Compound & Space group & Functional & Mean plasma frequency [eV] \\
\hline
PaOs2 & C2221 & r2SCAN, from the Fermi surface & 1.68 \\
BaBi4Cs2O12Rb & P4/mmm & r2SCAN+rVV10, from the Fermi surface & 2.59 \\
Ge2Se3 & R-3m & r2SCAN+rVV10, from the Fermi surface & 3.77 \\
Tm5S7 (thulium sulfide) & C2/m & r2SCAN, from the Fermi surface & 2.27 \\
TcGe & P213 & r2SCAN, from the Fermi surface & 2.91 \\
Ta2VB2 (tantalum vanadium boride) & P4/mbm & r2SCAN, from the Fermi surface & 4.26 \\
BeAlB4 (beryllium aluminum boride) & P6/mmm & r2SCAN, from the Fermi surface & 8.43 \\
silicon diphosphide & Pnnm & r2SCAN, from the Fermi surface & 3.63 \\
Hg-Sn compound Hg4Sn3 & R-3m & r2SCAN, from the Fermi surface & 8.11 \\
Sc-Ti-Ta compound Sc3TiTa2 & P4mm & r2SCAN, from the Fermi surface & 3.03 \\
half-Heusler NiSbTi & - & r2SCAN+rVV10, from the Fermi surface & 2.41 \\
Ta2Te3 & C2/m & r2SCAN, from the Fermi surface & 1.75 \\
Ag-Zn compound AgZn3 & P-4m2 & r2SCAN, from the Fermi surface & 5.39 \\
AgAl4 & R-3m & r2SCAN, from the Fermi surface & 8.30 \\
KMoO3 (potassium molybdenum oxide) & Pm-3m & r2SCAN, from the Fermi surface & 5.11 \\
LiThSb2 (lithium thorium antimonide) & Pbcm & r2SCAN, from the Fermi surface & 3.12 \\
Ti-Ni-Pd compound TiNiPd2 & P4/mmm & r2SCAN, from the Fermi surface & 2.63 \\
Sc-Cu-Ga compound Sc2CuGa8 & P4/mmm & r2SCAN, from the Fermi surface & 5.35 \\
Hf2Au3 & I4/mmm & r2SCAN+rVV10, from the Fermi surface & 3.38 \\
CN3Ta4 & Pm-3m & r2SCAN, from the Fermi surface & 9.66 \\
ReMnB2 (rhenium manganese boride) & Pmc21 & r2SCAN, from the Fermi surface & 3.21 \\